{"compound": "(010)-oriented ordered Hf1.5Ti0.5N surface", "space_group": "Amm2", "system": "11.2 Å thick film", "method": "revPBE", "electronic density of states near the Fermi level (within about 0.2 eV) [states/eV per atom]": 0.760}